Simulation summary

| compound | space group | case | functional | remark | ΔE<sub>rxn</sub> per atom removed (overall reaction) [eV] |
|---|---|---|---|---|---|
| amorphous-phase Al<sub>2</sub>O<sub>3</sub>, θ(F) = 7.2 nm⁻² | - | reaction Al* + 3 F* + C2H6(g) → Al vacancy + AlF2(C2H5)(g) + HF(g) at a top Al atom (originally bonded to 2 O and 2 F), A = 1.11 nm² per surface cell | rev-vdW-DF2//r2SCAN+rVV10 | r2SCAN+rVV10 missed its lab check on which materials etch; one patch of a glass that a learned potential made; the surface is metastable, as it has a lower form | 4.52 |
| ZnF<sub>2</sub>(110) | - | reaction Zn* + 2 F* + 2 H2(g) → Zn vacancy + ZnH2(g) + 2 HF(g) at a top Zn atom (originally bonded to 5 F), A = 1.65 nm² per surface cell | HSE06-D3(BJ)//r2SCAN+rVV10 | r2SCAN+rVV10 missed its lab check on which materials etch | 4.38 |
| amorphous-phase HfO<sub>2</sub>, θ(F) = 6.7 nm⁻² | - | reaction Hf* + 4 F* + 3 HBr(g) → Hf vacancy + HfFBr3(g) + 3 HF(g) at a top Hf atom (originally bonded to 5 F and 1 O), A = 1.19 nm² per surface cell | HSE06-D3(BJ)//r2SCAN+rVV10 | r2SCAN+rVV10 missed its lab check on which materials etch; one patch of a glass that a learned potential made; the surface is metastable, as it has a lower form | 4.30 |
| glassy HfF<sub>4</sub> | - | reaction Hf* + 4 F* + 3 Hhfac(g) → Hf vacancy + HfF(hfac)3(g) + 3 HF(g) at a top Hf atom (originally bonded to 6 F), A = 1.39 nm² per surface cell | HSE06-D3(BJ)//r2SCAN+rVV10 | r2SCAN+rVV10 missed its lab check on which materials etch; one site of one small amorphous model | 2.26 |
| YF<sub>3</sub>(010) | - | reaction Y* + 3 F* + 3 H2(g) → Y vacancy + YH3(g) + 3 HF(g) at a top Y atom (originally bonded to 8 F), A = 1.66 nm² per surface cell | HSE06-D3(BJ)//r2SCAN+rVV10 | r2SCAN+rVV10 missed its lab check on which materials etch | 12.93 |
| α-AlF<sub>3</sub>(01-12) with one extra AlF<sub>3</sub> formula unit | - | reaction Al* + 3 F* + 2 SiBr4(g) → AlFBr2(g) + 2 SiFBr3(g) at the added Al atom (originally bonded to 5 F), A = 1.92 nm² per surface cell | r2SCAN+rVV10 | this method missed its lab check on which materials etch | 2.85 |
| periodic bulk crystal of CaO | Fm-3m | etch reaction CaO(s) + 2 Hacac(g) → Ca(acac)2(g) + H2O(g) | rev-vdW-DF2//r2SCAN+rVV10 | only r2SCAN+rVV10 has a lab check's verdict | 0.23 |
| ScF3(100) at its fivefold site | - | reaction Sc* + 3 F* + 2 SiBr4(g) → Sc vacancy + ScFBr2(g) + 2 SiFBr3(g) at a top Sc atom (originally bonded to 5 F), 1.62 nm² cell | HSE06-D3(BJ)//r2SCAN+rVV10 | r2SCAN+rVV10 missed its lab check on which materials etch; the vacancy's form may be peculiar to r2SCAN+rVV10 | 5.06 |
| periodic bulk crystal of ZrF<sub>4</sub> | C2/c | etch reaction ZrF4(s) + 2 Hacac(g) → ZrF2(acac)2(g) + 2 HF(g) | rev-vdW-DF2//r2SCAN+rVV10 | only r2SCAN+rVV10 has a lab check's verdict | 1.65 |
| clean Y<sub>2</sub>O<sub>3</sub>(111) slab with the bixbyite structure | - | reaction Y* + 3 HCl(g) + CO(g) → Y vacancy holding 3 H + YCl3(CO)(g) at a top Y atom (originally bonded to 5 O), A = 1.94 nm² per surface cell | rev-vdW-DF2//r2SCAN+rVV10 | not checked against measurements | -0.71 |
| fluorine-passivated β-Ga<sub>2</sub>O<sub>3</sub>(010) with 11.6 fluorine atoms per nm² | - | reaction Ga* + 3 F* + TMEDA(g) → Ga vacancy + GaF3(TMEDA)(g) (TMEDA = tetramethylethylenediamine) at a top Ga atom (originally bonded to 3 F and 2 O), A = 1.37 nm² per surface cell | ωB97M-V//r2SCAN+rVV10 | not checked against measurements; the surface is metastable, as it has a lower form | 2.64 |
| bulk ZrF4 | C2/c | etch reaction ZrF4(s) + 4 NH3(g) → Zr(NH2)4(g) + 4 HF(g) | HSE06-D3(BJ)//r2SCAN+rVV10 | only r2SCAN+rVV10 has a lab check's verdict | 7.26 |
| LaF<sub>3</sub>(0001) | - | reaction La* + 3 F* + 2 CH3OH(g) → La vacancy + LaF(OCH3)2(g) + 2 HF(g) at a top La atom (originally bonded to 9 F), A = 1.33 nm² per surface cell | r2SCAN+rVV10 | this method missed its lab check on which materials etch | 7.61 |
| periodic bulk crystal of Sc<sub>2</sub>O<sub>3</sub> | Ia-3 | etch reaction 1/2 Sc2O3(s) + 3 HCOOH(g) → Sc(HCOO)3(g) + 1.5 H2O(g) | ωB97M-V//r2SCAN+rVV10 | only r2SCAN+rVV10 has a lab check's verdict | 0.82 |
| MgF<sub>2</sub>(110) | - | reaction Mg* + 2 F* + 2 H2(g) → Mg vacancy + MgH2(g) + 2 HF(g) at a top Mg atom (originally bonded to 5 F), A = 1.58 nm² per surface cell | HSE06-D3(BJ)//r2SCAN+rVV10 | r2SCAN+rVV10 missed its lab check on which materials etch | 9.11 |
| periodic bulk crystal of In<sub>2</sub>O<sub>3</sub> | Ia-3 | etch reaction 1/2 In2O3(s) + 3 HCl(g) + 2 CH3CN(g) → InCl3(CH3CN)2(g) + 1.5 H2O(g) | r2SCAN+rVV10 | - | -1.56 |
| InF3(01-12) | - | reaction In* + 3 F* + 2 HCl(g) → In vacancy + InFCl2(g) + 2 HF(g) at a top In atom (originally bonded to 6 F), 1.17 nm² cell | RPBE//r2SCAN+rVV10 | r2SCAN+rVV10 missed its lab check on which materials etch | 2.18 |
| bulk LiF | Fm-3m | etch reaction LiF(s) + C2H6(g) → Li(C2H5)(g) + HF(g) | ωB97M-V//r2SCAN+rVV10 | only r2SCAN+rVV10 has a lab check's verdict | 5.71 |
| periodic bulk crystal of MgCl<sub>2</sub> | R-3m | etch reaction MgCl2(s) + 2 PEt3(g) → MgCl2(PEt3)2(g) | rev-vdW-DF2//r2SCAN+rVV10 | only r2SCAN+rVV10 has a lab check's verdict | 0.28 |
| fluorinated wurtzite ZnO(10-10) with 11.9 F/nm² | - | reaction Zn* + 2 F* + Sn(acac)2(g) → Zn vacancy + ZnF(acac)(g) + SnF(acac)(g) at a top Zn atom (originally bonded to 4 F and 1 O), A = 1.34 nm² per surface cell | rev-vdW-DF2//r2SCAN+rVV10 | r2SCAN+rVV10 missed its lab check on which materials etch; the surface is metastable, as it has a lower form | 1.57 |
| Ir(111) with an adatom | - | reaction Ir* + 2 HCOOH(g) → Ir(HCOO)2(g) + H2(g) at the added Ir atom (originally bonded to 3 Ir), A = 1.59 nm² per surface cell | r2SCAN+rVV10 | not checked against measurements | 1.95 |
| periodic bulk crystal of MgO | Fm-3m | etch reaction MgO(s) + 2 HCl(g) + TMEDA(g) → MgCl2(TMEDA)(g) + H2O(g) (TMEDA = tetramethylethylenediamine) | HSE06-D3(BJ)//r2SCAN+rVV10 | only r2SCAN+rVV10 has a lab check's verdict | -0.73 |
| ZrO<sub>2</sub>(-111) (monoclinic, fluorinated surface, 18.0 F/nm²) | - | reaction Zr* + 4 F* + HCl(g) → Zr vacancy + ZrF3Cl(g) + HF(g) at a top Zr atom (originally bonded to already come out onto the surface, 6.4 Å from its site, and has 6 F), rebuilt surface geometry, in-plane cell area 1.33 nm² | HSE06-D3(BJ)//r2SCAN+rVV10 | r2SCAN+rVV10 missed its lab check on which materials etch; the surface has many rebuilt forms, and lower ones may exist; the surface is metastable, as it has a lower form | 2.60 |
| ZrO<sub>2</sub>(-111) (monoclinic, fluorinated surface, 18.0 F/nm²) | - | reaction Zr* + 4 F* + 2 HCOOH(g) → Zr vacancy + ZrF2(HCOO)2(g) + 2 HF(g) at a top Zr atom (originally bonded to already come out onto the surface, 6.4 Å from its site, and has 6 F), rebuilt surface geometry, in-plane cell area 1.33 nm² | RPBE//r2SCAN+rVV10 | r2SCAN+rVV10 missed its lab check on which materials etch; the surface has many rebuilt forms, and lower ones may exist; the surface is metastable, as it has a lower form | 1.78 |